DFT-r2SCAN run on tetragonal Fe3Ga2 (No. 123) finished: compression modulus = 148 GPa
DFT-r2SCAN run on orthorhombic ZnGaPS (No. 31) finished: compression modulus = 82 GPa